First-principles data

compound, case, theory, remark, ⁷¹Ga NMR quadrupolar coupling parameter C_Q [MHz]
low-density non-crystalline InGaZnO4 (mass density 5.53 g/cm³), "Ga atom (bonded to 4 O; 2.80 Å from the defect) at interstitial H (charge +1; as a hydroxyl; nearest metals In at 2.6 Å, In at 2.6 Å, In at 2.7 Å, Ga at 2.8 Å and Ga at 2.8 Å)", LAK on r2SCAN geometries, such values missed their lab check; a learned potential made the glass; includes a lasting rearrangement of the glass, -14.9